{"formula": "Mo₆PtGe", "sg": "Pm3̄", "xc": "r2SCAN", "Fermi-level density of states g(E_F) in the presence of SOC [per eV per atom]": 0.43}